{"compound": "CdHgZnS3", "space_group": "Imm2", "method": "PET-OMAD-S+D3(BJ) (machine-learned potential)", "E_form [eV per atom]": -0.6}
{"compound": "zinc-blende gallium monophosphide(110) slab", "space_group": "F-43m", "system": "film thickness 9.7 Å", "measured": "bulk GaP (F-43m): smallest direct gap = 2.76 eV (300 K)", "method": "PBEsol", "calculated minimum vertical band gap [eV]": 1.610}
{"compound": "WSn2", "space_group": "P6222", "method": "r²SCAN", "E_form [eV per atom]": 0.6}
{"compound": "ordered Mg0.5Zn0.5Te(11-20) slab", "space_group": "R3m", "system": "film thickness 8.8 Å", "method": "PBEsol", "valence band maximum below the vacuum level [eV]": 5.5}